Compound, Symmetry, Functional, Remark, Surface energy per unit area [J/m^2]
(100) BaGaF5 surface, P2_12_12_1, DFT (r2SCAN), perhaps lowered by a distortion, 0.51